First-principles data

We ran DFT (LDA) on hcp Sn in P6₃/mmc (remark: doubtful: it includes the strain energy of another functional's geometry) and found that its relative energy (diamond lattice taken as zero) is 24.39 meV atom⁻¹.
We ran DFT-PBEsol on BC8 Si and found that its relative energy (diamond lattice taken as zero) is 119.9 meV atom⁻¹.
When C in R-3 is calculated with MS2 (remark: doubtful: it includes the strain energy of another functional's geometry), the relative energy (diamond lattice taken as zero) is 823.7 meV atom⁻¹.